## pristine monoclinic HfO$_{2}$($\bar{1}$11), surface Hf atom (bonded to 7 O, and to S of the adsorbate; 1.5 Å below the adsorbate-free surface's top heavy atom) beside reacted MeSH (split into CH3S (on Hf) and H (on O)), coverage 0.76 per nm²
r2SCAN+rVV10 results
remark: other products may be lower
shortest Hf–O bond length: 2.05 Å
d$_{max}$(Hf–O): 2.26 Å
Hf–S bond length to the adsorbate: 3.12 Å